Cu₃Co (R3̄m, rhombohedral), ε_biax = -3% in the (112̄0) plane
functional: WC
magnetization M: 0.35 μB/atom